DFT results

At the PBEsol level, Al3Cu4PtNi2 (P3m1) shows a volume of 13.7 Å³/atom.
According to LDA, Eu2H3Cl (P-3m1) ((0001)-plane biaxial strain: +2.4%, cell clamped out of plane) has a largest local magnetic moment (spin contribution) of 6.809 Bohr magnetons.
According to r²SCAN+D3(BJ), Pt4SnS10 (C2/m) has a formation enthalpy of -0.53 eV/atom.
At the vdW-DF3-opt1 level, C20H8N2S4 (P21/c) shows a theoretical energy gap of 1.95 eV.
At the PBEsol level, NiPtBa2Sb2 (P-6m2) (remark: without LO-TO splitting) shows a highest optical phonon frequency at Γ of 202 1/cm.
According to HSE06, SnLi2GeS4 (Cm) (-1.5% (100) biaxial strain) has a theoretical minimum direct energy gap of 2.916 eV, a hole conductivity effective mass (directional harmonic mean) of 0.616 m_e, a strain energy per atom of 3.198 meV/atom and a ⟨σ∥⟩ (tension positive) of -1.329 GPa.
At the HISS level, In5PtHf (P4/mmm) (remark: without LO-TO splitting) shows a highest optical phonon frequency at Γ of 175 1/cm.
According to r2SCAN, Pd2Co (Immm) has a theoretical energy gap of 0.00 eV.